{"compound": "Pt2Cu", "space_group": "I4/mmm", "method": "r2SCAN+SOC", "average volume per atom [Å^3/atom]": 14.1}
{"compound": "Ga₃RuCa₂", "space_group": "P6₃/mmc, no. 194", "method": "r²SCAN", "average volume per atom [Å^3/atom]": 19.1}
{"compound": "In₄Mo₂Sc", "space_group": "I4/mmm, no. 139", "method": "r²SCAN", "average volume per atom [Å^3/atom]": 20.1}
{"compound": "FeCo₂", "space_group": "I4/mcm, no. 140", "method": "GGA-PBEsol", "average volume per atom [Å^3/atom]": 11.0}
{"compound": "BaLaMg5Si3", "space_group": "Imm2", "method": "GGA-PBEsol", "average volume per atom [Å^3/atom]": 23.5}
{"compound": "Al₂NiTi", "space_group": "P4/mmm, no. 123", "method": "GGA-PBEsol", "average volume per atom [Å^3/atom]": 13.7}
{"compound": "Mg3Rh2Zn4", "space_group": "C2/m", "method": "SevenNet-l3i5 (machine-learned potential)", "average volume per atom [Å^3/atom]": 15.4}
{"compound": "Pt₈Hf", "space_group": "I4/mmm, no. 139", "method": "r²SCAN", "average volume per atom [Å^3/atom]": 15.6}